Simulation summary

We ran LDA+SOC on a sheet of Al2SeS (on the lattice of Ga2SeS) and found that its reciprocal of the direction-averaged inverse hole effective mass is 2.442 m₀. We ran MACE-MPA-0 (machine-learned potential) on Ba$_3$CrN$_3$ (Cmcm, orthorhombic) and found that its bulk modulus B is 46 GPa. When Sc$_2$In$_2$Al$_3$N$_7$ (Cm, monoclinic) (uniaxial strain ∥ [010]: -2.4%) is calculated with vdW-DF-cx, the reciprocal of the direction-averaged inverse hole effective mass is 1.144 m₀. We ran AM05 on LaIr$_2$SnSi (I4mm, tetragonal) and found that its volume is 19.3 Å^3/atom. We ran LDA on Hf$_2$Zr$_2$Se$_7$Te (Pm, monoclinic) (remark: doubtful: it includes the strain energy of another functional's geometry) and found that its formation enthalpy is -1.26 eV per atom. We ran HISS on CO$_2$-III (Cmce, orthorhombic) and found that its calculated minimum direct band gap is 9.778 eV. When TiS$_3$ (Cmcm, orthorhombic) is calculated with r²SCAN+rVV10, the calculated minimum direct band gap is 0.391 eV. In experiments on TiS3 (P21/m), the band gap is 1.3 eV. When W$_2$Co$_2$NiRh (C2, monoclinic) (+1.6% (001) biaxial strain, out-of-plane dimension fixed) is calculated with r2SCAN (remark: doubtful), the E(ε) − E(0) is 13.22 meV/atom. We ran r²SCAN+rVV10 on Fe7Cu (Fm-3m) and found that its spin polarisation in the vicinity of the Fermi level is -69.10 % and its largest local spin magnetic moment μ$_{spin}$ is 2.861 μ_B. We ran PET-OMat-S (machine-learned potential) on La$_3$Pt$_7$Pd$_2$ (R$\bar{3}$m, rhombohedral) (remark: without LO-TO splitting) and found that its highest-frequency Γ mode without LO–TO splitting is 209 cm-1. When C$_4$H$_4$O$_2$ (P$\bar{1}$, triclinic) is calculated with LDA (remark: doubtful), the reciprocal of the direction-averaged inverse hole effective mass is 3.338 m₀. We ran PBEsol on HfCrAu6 (P4/mmm) (remark: not the ground state) and found that its formation enthalpy is -0.09 eV per atom. When Fe3Al (Fm-3m) (-0.75% uniaxial strain along [110]) is calculated with PBEsol, the near-Fermi-level density of states (DOS, window half-width ≈ 0.2 eV) is 0.893 states/eV per atom, the average Fermi velocity is 2.374 10⁵ m/s, the spin polarisation in the vicinity of the Fermi level is -34.81 %, the largest local spin magnetic moment μ$_{spin}$ is 2.302 μ_B, the MAE (positive for easy axis) is -0.007 meV/atom and the K$_{MCA}$ (> 0 for an easy axis) is -0.095 MJ/m³. In experiments on unstrained Fe3Al (D03, Fm-3m), the ordered moment is 1.46 μB (for Fe, 298 K, A site, neutron diffraction). In experiments on unstrained Fe3Al (Fe3Al-type ordered, Fm-3m), the magnetic anisotropy constant is -0.019 MJ/m³ (80 K, K1, annealed, ordered). When Mg$_2$HgCdTe$_4$ (P3m1, trigonal) is calculated with SevenNet-0 (machine-learned potential), the single-crystal elastic constant C44 is 9.65 GPa, the Voigt-Reuss-Hill Poisson ratio ν$_{VRH}$ is 0.363, the aggregate compressional wave velocity V$_P$ is 3.166 km s⁻¹, the v$_t$ (polycrystal) is 1.468 km s⁻¹ and the Debye temperature from elastic constants is 149.7 K. We ran LDA on Fe$_5$Ga (P4/mmm, tetragonal) (remark: doubtful: it includes the strain energy of another functional's geometry) and found that its formation enthalpy is 0.01 eV per atom. When LaCrH6 (R-3m) is calculated with PBEsol, the single-crystal elastic constant C44 is 35.03 GPa, the largest local spin magnetic moment μ$_{spin}$ is 2.060 μ_B, the Voigt-Reuss-Hill Poisson ratio ν$_{VRH}$ is 0.232, the aggregate compressional wave velocity V$_P$ is 4.888 km s⁻¹, the v$_t$ (polycrystal) is 2.889 km s⁻¹ and the Debye temperature from elastic constants is 458.8 K. When InSiS$_3$ (P$\bar{3}$1m, trigonal) (uniaxial strain ∥ [1$\bar{1}$00]: +1%) is calculated with HSE06+D3, the lattice parameter along the a axis is 6.232 Å, the c is 6.702 Å, the crystal density is 3.547 g cm⁻³, the average distance from each atom to its closest neighbor is 2.234 Å, the shortest Si–X distance (X in the first shell) is 2.128 Å and the maximum distance from Si to its first-shell neighbors is 2.244 Å. When Pb4CdS5 (I4/mmm) is calculated with HSE06, the calculated minimum direct band gap is 1.357 eV and the median energy of optical transitions is 3.806 eV. When Cr$_3$Ir (Pm$\bar{3}$m, cubic) is calculated with HSE06, the calculated electronic band gap is 0.00 eV. As measured, Cr3Ir (Pm-3n) has a band gap of 0 eV (a metal, no gap). We ran HSE06 on LiPbBr$_3$ (Pm$\bar{3}$m, cubic) and found that its conduction-band effective mass is 0.59 m₀. When NO$_2$ (P2$_1$/c, monoclinic) is calculated with r²SCAN+D3(BJ), the bulk modulus B is 13 GPa. Experiment gives NO2 (ionic nitrosonium nitrate, orthorhombic, Pna21) a bulk modulus of 42.3 GPa (298 K, Vinet fit, extrapolated to zero pressure, X-ray diffraction compression). We ran r²SCAN+D3(BJ) on Bi$_2$In$_2$Sb$_2$Se$_9$ (C2/m, monoclinic) and found that its volume is 27.3 Å^3/atom. We ran PBEsol on HfTiMo$_2$O$_{10}$ (P$\bar{1}$, triclinic) and found that its volume is 15.8 Å^3/atom. When Ga$_2$Si$_2$S$_5$O (Cm, monoclinic) is calculated with SevenNet-l3i5 (machine-learned potential), the formation enthalpy is -0.71 eV per atom. We ran SevenNet-0 (machine-learned potential) on BaSrSn$_2$Br$_{12}$ (R$\bar{3}$m, rhombohedral) (remark: doubtful: it relaxed to a cell whose proportions differ from the given one's by over 8%) and found that its single-crystal elastic constant C11 is 2.70 GPa, its single-crystal elastic constant C12 is 1.00 GPa, its single-crystal elastic constant C13 is 1.60 GPa, its single-crystal elastic constant C33 is 32.35 GPa and its single-crystal elastic constant C44 is 0.94 GPa. When NiAgGa$_4$ (P4/mmm, tetragonal) is calculated with SevenNet-l3i5 (machine-learned potential) (remark: doubtful: it relaxed to a cell whose proportions differ from the given one's by over 8%), the bulk modulus B is 71 GPa. When TiCu$_4$Al$_3$ (P4/mmm, tetragonal) is calculated with PBEsol, the formation enthalpy is -0.18 eV per atom. We ran PBEsol on rock-salt TaC (Fm-3m) (+0.8% biaxial strain in the (001) plane) (remark: without LO-TO splitting) and found that its highest-frequency Γ mode without LO–TO splitting is 567 cm-1. We ran vdW-DF2 on Mg2SnSiN4 (I-42m) (-0.5% uniaxial strain along [001]) and found that its strong-absorption edge at α = 10 × 10⁴ cm⁻¹ is 3.492 eV, its reflectance at 589 nm is 18.58 %, its index of refraction n for 589 nm light is 2.514, its extinction coefficient at 589 nm is 0.046, its index of refraction n for 193 nm light is 2.344 and its extinction coefficient at 193 nm is 0.975. We ran HSEsol on rock-salt InP and found that its near-Fermi-level density of states (DOS, window half-width ≈ 0.2 eV) is 0.432 states/eV per atom, its average Fermi velocity is 8.038 10⁵ m/s, its arithmetic mean of the Voigt and Reuss shear moduli is 47.42 GPa, its Young's modulus (Voigt–Reuss–Hill average) is 121.7 GPa, its single-crystal elastic constant C11 is 178.6 GPa and its single-crystal elastic constant C12 is 51.15 GPa. Experimentally, InP (zincblende, F-43m) has a shear modulus of 36.5 GPa (isotropic polycrystal average) and a Young's modulus of 93.8 GPa (isotropic polycrystal average). We ran HSE06 on Rb$_2$CaMgSb$_2$ (P$\bar{4}$m2, tetragonal) (uniaxial strain ∥ [001]: -0.5%) and found that its average Poisson strain is 0.119 %. We ran r2SCAN on La$_3$RuGa$_2$Zn$_3$ (P$\bar{6}$2m, hexagonal) (remark: doubtful) and found that its v$_t$ (polycrystal) is 1.970 km s⁻¹.